## CuAl2O4H (P21/m, No. 11)
r2SCAN+D4 results
E_hull (compound itself excluded from the hull): 17 meV atom⁻¹

## NiY3Sb3 (P4/nmm, No. 129)
r2SCAN results
E_hull (compound itself excluded from the hull): 49 meV atom⁻¹
density of states at the Fermi level: 0.20 per eV per atom

## Zr3Ca2O8 (P-1, No. 2)
HSE06 results
E_hull (compound itself excluded from the hull): 60 meV atom⁻¹

## NiMg4O5 (Fdd2, No. 43)
r2SCAN results
E_hull (compound itself excluded from the hull): 85 meV atom⁻¹